[HSE06 on r2SCAN geometries] amorphous InGaZnO4 of low density (4.75 g/cm³), O atom (bonded to 2 In, 1 Ga and 1 Zn; 2.55 Å from the defect) at an O vacancy (charge +2; the missing O was bonded to 1 In, 1 Ga and 1 Zn; nearest metals Zn at 2.0 Å, In at 2.3 Å, Ga at 2.9 Å, Zn at 3.2 Å and Ga at 3.3 Å) (remark: such values missed their lab check; a learned potential made the glass): quadrupole coupling C_Q of ¹⁷O = -3.78 MHz